Sr$_3$MnN$_3$ (space group P6$_3$/m, #176) by HSE06 -> net spin moment 0.29 Bohr magnetons per atom